Formula, Symmetry, Theory, Energy separation between the two highest valence bands [eV]
NaPtPaS3, Cmcm, r2SCAN, 0.01
C4H10Sb, P-1, r2SCAN+rVV10, 0.05
Sr17Ta10S42 (strontium tantalum sulfide), "P1, No. 1", r2SCAN+rVV10, 0.06
Au7P10I, "P-62m, No. 189", r2SCAN, 0.29
TlAlO2 (thallium aluminum oxide), "Fd-3m, No. 227", r2SCAN, 0.00
C18H9F4NO2, P-1, r2SCAN+rVV10, 0.25
Ba2In5P5 (barium indium phosphide), "Pnma, No. 62", r2SCAN+rVV10, 0.00
Cs2Pd3S4 (cesium palladium sulfide), "Fmmm, No. 69", r2SCAN+rVV10, 0.02